Simulation summary

Calculations on P (R-3m, #166) (initial space group R-3m) with vdW-DF3-opt2 yield a density of states N(E) averaged over approximately EF ± 0.2 eV of 0.151 states/eV per atom and a mean Fermi speed of 6.069 10⁵ m/s.

With PBEsol, we obtain for Ti2CrN (R3m, #160) a density of states N(E) averaged over approximately EF ± 0.2 eV of 0.836 states/eV per atom, a mean Fermi speed of 2.426 10⁵ m/s, a DOS spin polarization near EF of 2.50 % and a maximum local spin moment of 2.062 μ_B.

With rev-vdW-DF2, we obtain for ZrMnTe4 (P-3m1) (on the lattice of TiMnTe4) a density of states N(E) averaged over approximately EF ± 0.2 eV of 0.521 states/eV per atom, a DOS spin polarization near EF of -30.44 % and a maximum local spin moment of 2.747 μ_B.

With SCAN, we obtain for TaWNiAl5 (Pmm2) a density of states N(E) averaged over approximately EF ± 0.2 eV of 0.450 states/eV per atom.

Calculations on Mn2Mo2Cr3Ru (Pmmm) (at 9 GPa) with LDA yield a density of states N(E) averaged over approximately EF ± 0.2 eV of 1.135 states/eV per atom, a DOS spin polarization near EF of 18.43 % and a maximum local spin moment of 2.284 μ_B.

Calculations on NbCdI4 (C2/m, #12) with rev-vdW-DF2 (remark: doubtful: a missing or small moment may come from starting with too little spin, or none) yield a density of states N(E) averaged over approximately EF ± 0.2 eV of 0.712 states/eV per atom.

With r2SCAN, we obtain for Mn5Co (Pmmm) a density of states N(E) averaged over approximately EF ± 0.2 eV of 0.917 states/eV per atom.

Calculations on K2TiN2 (P-3m1, #164) (-2.4% (0001) biaxial strain) with r2SCAN yield a density of states N(E) averaged over approximately EF ± 0.2 eV of 0.418 states/eV per atom, an elastic strain energy of 12.94 meV atom⁻¹ and a mean in-plane stress σ∥ (positive = tensile) of -4.878 GPa.

Calculations on Ni2CuIn2 (P-3m1, #164) (-1.5% (0001) biaxial strain) with r2SCAN yield a density of states N(E) averaged over approximately EF ± 0.2 eV of 0.562 states/eV per atom, an elastic strain energy of 4.822 meV atom⁻¹ and a mean in-plane stress σ∥ (positive = tensile) of -3.213 GPa.

With vdW-DF2, we obtain for ScRhGe (P-62m, #189) (under uniaxial strain of -1.6% in the [11-20] direction) a density of states N(E) averaged over approximately EF ± 0.2 eV of 0.406 states/eV per atom.

Calculations on Lu2ZnSi (P4/mmm, #123) with TM (remark: doubtful) yield a density of states N(E) averaged over approximately EF ± 0.2 eV of 0.451 states/eV per atom.

With r2SCAN-L, we obtain for ZnCu4In (F-43m, #216) (cell parameters taken from MgCu4In) a density of states N(E) averaged over approximately EF ± 0.2 eV of 0.423 states/eV per atom.

With BLYP, we obtain for Sc3Au4 (I4/mmm, #139) a density of states N(E) averaged over approximately EF ± 0.2 eV of 0.922 states/eV per atom.

Calculations on Ta5Nb2 (I4/mmm) (-4.5% biaxial strain in the (001) plane) with PBEsol (remark: doubtful: the average over energy may be far from the value at the Fermi level itself, and can even change the other way) yield a density of states N(E) averaged over approximately EF ± 0.2 eV of 1.308 states/eV per atom.

With GAM, we obtain for Sr2IrGa2 (C2/m, #12) a density of states N(E) averaged over approximately EF ± 0.2 eV of 0.675 states/eV per atom.

Calculations on HfBi2Sb (Cmc2_1, #36) with PBEsol yield a density of states N(E) averaged over approximately EF ± 0.2 eV of 0.491 states/eV per atom, a Voigt–Reuss–Hill shear modulus of 37.94 GPa, a VRH-averaged elastic modulus E of 97.30 GPa, a Poisson's ratio (Voigt–Reuss–Hill average) of 0.282, a vL (polycrystal) of 3.298 km/s and an isotropic aggregate VS of 1.816 km/s.